DFT results

With r2SCAN, we obtain for the 12 In atoms in amorphous InGaZnO_x (In/Ga/Zn molar ratio 1/4/1) (melt-quench model no. 4, without defects) (remark: not checked against measurements; a learned potential made the glass) a mean initial-state In 1s BE shift of the 3 atoms with 5 O nearest neighbors (vs. the overall In mean) of -0.02 eV and a mean initial-state In 1s BE shift of the 9 atoms with 6 O nearest neighbors (vs. the overall In mean) of 0.01 eV.